We ran RPBE+D3 on In3GaSb4 [P3m1] (+4.5% biaxial strain in the (0001) plane) (remark: doubtful) and found that its N(E) within ~0.2 eV of E_F is 0.057 states/eV per atom.
We ran LAK on GePb3C3Sn [Pm] (+2% biaxial strain in the (100) plane) and found that its N(E) within ~0.2 eV of E_F is 0.155 states/eV per atom.